Calculated properties

compound & system & method & remark & result \\
\hline
a-HfO2 with F coverage of 6.7 nm⁻² & C atom (bonded to 3 H and C; one of 2 alike) of intact adsorbed iPrOH, coverage = 0.84/nm2 & PBEsol ΔSCF on r2SCAN+rVV10 geometries & not checked against measurements; one small patch, and a learned potential made the glass; the surface is metastable, as it has a lower form; a bond of the surface opens & core-level C 1s binding-energy shift relative to C bonded to 3 H and C in gaseous iPrOH, a mean over 2 such atoms 0.13 eV \\
dried amorphous SiO2 substrate with exposed, strained silicon sites and 1.4 × 10¹⁴ free OH groups per cm² & C atom (in C7H6O; bonded to H and 2 C; one of 5 alike) of reacted benzaldehyde (inserted into a surface Si-O bond), coverage = 0.69/nm2 & PBEsol ΔSCF on r2SCAN+rVV10 geometries & not checked against measurements; one small patch, and a learned potential made the glass; the surface is metastable, as it has a lower form; other products may be lower & core-level C 1s binding-energy shift (relative to C bonded to H and 2 C in gaseous benzaldehyde, a mean over 5 such atoms) -1.00 eV \\
clean amorphous Al2O3 surface & C atom (in CH3O; bonded to 3 H and O) of reacted MeOH (split into CH3O (on Al) and H (on O)), coverage = 0.90/nm2 & HSE06 ΔSCF on r2SCAN+rVV10 geometries & not checked against measurements; one small patch, and a learned potential made the glass; other products may be lower & C 1s XPS chemical shift from C bound to 3 H and one O in gaseous methanol -0.75 eV \\
nitrogen-containing SiO2 on the ±(0001) surfaces of 4H-SiC & C atom (bonded to 4 Si at 1.86 to 1.92 Å; 2.4 Å from the defect's centre; 3.3 Å into the 4H-SiC from the interface at the C face (000-1) of 4H-SiC) at interstitial H (charge -1; 2.1 Å into the 4H-SiC from the interface at the C face (000-1) of 4H-SiC) in a stack & HSE06 ΔSCF & atoms' shifts narrowly missed their lab check; one small model of the interface & C 1s binding energy shift with respect to the average in the interior of defect-free 4H-SiC -0.43 eV \\
MgO(100) (clean surface) & C atom (bonded to 2 F and C, and to O of the surface) of intact adsorbed hexafluorobutadiene, coverage = 0.71/nm2 & PBEsol ΔSCF on r2SCAN+rVV10 geometries & not checked against measurements; at best metastable, as a reacted form is lower; less sure, as electrons probably drifted into a level that the hole pulls down & C 1s CLS vs. the C site with 2 F and one C as bonded neighbors in gas-phase C4F6 -0.90 eV \\
0.25 ML O(fcc)/Ir(111)-(2×2) & C atom (in C10H28N5Ta; bonded to 3 H and N; one of 9 alike) of reacted Ta(NMe2)5 (split into C10H28N5Ta (on Ir and O) and 2 × H (on Ir)), coverage = 0.98/nm2 & RPBE ΔSCF on r2SCAN+rVV10 geometries & not checked against measurements; other products may be lower & C 1s XPS chemical shift vs. C bonded to 3 H and N in gas-phase Ta[N(CH3)2]5 (adsorbate-free surface work function added) 0.52 eV \\
β-Ga2O3 (010) surface without adsorbates & C atom (in C2H6N; bonded to 3 H and N; one of 2 alike) of reacted SiMe2(NMe2)2 (split into C4H12NSi (on Ga and O) and C2H6N (on Ga)), coverage = 0.73/nm2 & r2SCAN ΔSCF on r2SCAN+rVV10 geometries & not checked against measurements; the surface is metastable, as it has a lower form; other products may be lower & C 1s core-level shift with respect to C bound to 3 H and N in gaseous bis(dimethylamino)dimethylsilane 0.21 eV; initial-state contribution to ΔEB(C 1s), referenced to the C site with one N and 3 H neighbors in Si(CH3)2[N(CH3)2]2(g) 1.36 eV; C 1s final-state shift referenced to C bonded to 3 H and N in the free Me2Si(NMe2)2 molecule -1.15 eV \\
clean Pt(111) surface & C atom (in C2H5Al; bonded to 3 H and C) of reacted AlEt3 (split into C2H5Al (on Pt) and 2 × C2H5 (on Pt)), coverage = 0.94/nm2 & PBEsol ΔSCF on r2SCAN+rVV10 geometries & not checked against measurements; other products may be lower; a charge-transfer final state, so the main line may lie higher & core-level C 1s binding-energy shift (relative to C bonded to 3 H and C in gaseous AlEt3, after adding the adsorbate-free surface's work function) -0.19 eV \\
4H-silicon carbide & As replacing Si paired with a Si-site vacancy, 4H polytype, charge -3, on the Si site with 4 C at 1.88 to 1.89 Å and the Si site with 4 C at 1.89 to 1.90 Å, atom: C with 2 Si at 1.79 Å and 1 As at 1.82 Å, 1.8 Å from the defect & PBEsol ΔSCF on r2SCAN geometries & such values missed their lab check & ΔEB(C 1s) relative to the same site in the perfect lattice -1.98 eV; C 1s XPS chemical shift vs. the mean of all carbon sites in the defect-free crystal -2.00 eV \\
adsorbate-free (100) surface of Si0.5Ge0.5 with p(2×2)-ordered tilted dimers & C atom (bonded to H and 2 C; one of 3 alike) of intact adsorbed pyridine, coverage = 0.82/nm2 & HSE06 ΔSCF on r2SCAN+rVV10 geometries & not checked against measurements; one random arrangement of the alloy; less sure, as electrons probably drifted into a level that the hole pulls down & core-level C 1s binding-energy shift relative to C bonded to H and 2 C in gaseous pyridine, a mean over 3 such atoms -0.27 eV \\
clean Ru(0001) surface & C atom (bonded to 2 H and 2 C; one of 2 alike) of intact adsorbed BuPO3H2, coverage = 0.63/nm2 & r2SCAN ΔSCF on r2SCAN+rVV10 geometries & not checked against measurements & core-level C 1s binding-energy shift (relative to C bonded to 2 H and 2 C in gaseous BuPO3H2, a mean over 2 such atoms, after adding the adsorbate-free surface's work function) -1.19 eV; initial-state part of the C 1s shift (relative to C bonded to 2 H and 2 C in gaseous BuPO3H2, a mean over 2 such atoms, after adding the adsorbate-free surface's work function) 0.93 eV; final-state (screening) part of the C 1s shift (relative to C bonded to 2 H and 2 C in gaseous BuPO3H2, a mean over 2 such atoms, after adding the adsorbate-free surface's work function) -2.12 eV \\
Si(100)-(2×1), with one OH and one H on each dimer, and every OH on the same side of the row & C atom (bonded to 3 H and B; one of 3 alike) of intact adsorbed BMe3, coverage 0.85 per nm² & r2SCAN ΔSCF on r2SCAN+rVV10 geometries & not checked against measurements; the surface is metastable, as it has a lower form & core-level C 1s binding-energy shift (relative to C bonded to 3 H and B in gaseous BMe3) -2.34 eV; initial-state part of the C 1s shift (relative to C bonded to 3 H and B in gaseous BMe3) -0.64 eV; final-state (screening) part of the C 1s shift (relative to C bonded to 3 H and B in gaseous BMe3) -1.70 eV \\
surface-hydroxylated anatase TiO2(001) (4.7 OH_t/nm²) & C atom (in C6H16N2Ti; bonded to 3 H and N; 2.3 Å above the adsorbate-free surface's top heavy atom) of the adsorbed product of the step O-H* + O-Ti(NEtMe)3* → (O)2Ti(NEtMe)2* + HNEtMe (earlier: Ti(NEtMe)4 binds at O-H and loses NEtMe as HNEtMe), coverage = 0.78/nm2 & HSE06 ΔSCF on r2SCAN+rVV10 geometries & not checked against measurements; the real surface's full reconstruction is left out; the product may have lower forms & core-level C 1s binding-energy shift (relative to C bonded to 3 H and N in gaseous Ti(NEtMe)4, a mean over 4 such atoms) 0.33 eV \\
clean Cu(111) surface & C atom (bonded to 3 H and C) of intact adsorbed HNEtMe, coverage = 1.14/nm2 & r2SCAN ΔSCF on r2SCAN+rVV10 geometries & not checked against measurements; the hole is probably overscreened in this small cell & core-level C 1s binding-energy shift (relative to C bonded to 3 H and C in gaseous HNEtMe, after adding the adsorbate-free surface's work function) -0.80 eV; final-state (screening) part of the C 1s shift (relative to C bonded to 3 H and C in gaseous HNEtMe, after adding the adsorbate-free surface's work function) -2.15 eV \\
clean W(110) surface & C atom (in C4H10O2P; bonded to 3 H and C) of reacted BuPO3H2 (split into C4H10O2P (on W) and OH (on W)), coverage = 0.67/nm2 & RPBE ΔSCF on r2SCAN+rVV10 geometries & not checked against measurements; other products may be lower & core-level C 1s binding-energy shift (relative to C bonded to 3 H and C in gaseous BuPO3H2, after adding the adsorbate-free surface's work function) -1.23 eV \\